Computed values

DFT (PBEsol) predicts that a neutral Co vacancy in Zr2Ir2CoNiAl2 (P-4m2) (cell size N_atoms = 32) has an average DOS within approximately ±0.4 eV of the Fermi level of 0.512 states/eV per atom, a spin polarization around the Fermi energy of 7.97 % and a maximum site-projected spin moment of 1.041 μ_B.